Computed values

Within PBEsol, In1 O6 Pb1 Sb1 Sr1 (F-43m, #216) is found to have a formation enthalpy of -1.81 eV atom⁻¹.
As2 Bi2 Nb3 Ta1 (Cm, #8) was studied in r²SCAN, where its formation enthalpy equals -0.21 eV atom⁻¹.
Ga5 La3 Pt1 (P-62m, #189) was studied in PBEsol, where its formation enthalpy equals -0.74 eV atom⁻¹.
Within r2SCAN+rVV10, MgAt2 (I-42d) (remark: doubtful: it includes the strain energy of another functional's geometry) is found to have a formation enthalpy of -1.14 eV atom⁻¹.
B3 Mo1 V1 (Amm2, #38) (Amm2 chemical order, 39% hetero-pairs) was studied in r²SCAN, where its formation enthalpy equals -0.60 eV atom⁻¹.
Within LDA, CuPbF6 (P-3) (remark: doubtful: it includes the strain energy of another functional's geometry) is found to have a formation enthalpy of -1.97 eV atom⁻¹.
Mo2RuCo (P4/mmm) was studied in BLYP (remark: doubtful: it includes the strain energy of another functional's geometry), where its formation enthalpy equals 0.07 eV atom⁻¹.
Within PBEsol, Co2 Y3 Zn4 (P-6, #174) is found to have a formation enthalpy of -0.29 eV atom⁻¹.
Within r2SCAN+D3(BJ)-ATM, C4 Hf5 P1 (Immm, #71) is found to have a formation enthalpy of -1.11 eV atom⁻¹.
La2 Na1 Se3 (P-3m1, #164) was studied in SCAN (remark: doubtful: it includes the strain energy of another functional's geometry), where its formation enthalpy equals -2.06 eV atom⁻¹.
Cl5 Mn1 Na3 (I4/mcm, #140) was studied in r2SCAN+rVV10, where its formation enthalpy equals -1.87 eV atom⁻¹.
Within LDA, Cu1 I4 In1 (C2/m, #12) is found to have a formation enthalpy of -0.66 eV atom⁻¹.